Simulation summary

YGaN2 (space group P3m1), fixed YAlN2 cell | GGA-PBEsol | elastic constant C33 206.8 GPa | elastic constant C44 22.59 GPa | ν (Hill average) 0.393 | longitudinal acoustic velocity (polycrystalline average) 5.945 km s⁻¹ | transverse sound velocity v_t of the polycrystalline aggregate 2.494 km s⁻¹ | Debye temperature derived from elastic moduli 347.7 K
CuC2N3 (space group Cmcm) | GW (G0W0 from r2SCAN) | computed minimum direct band gap 3.433 eV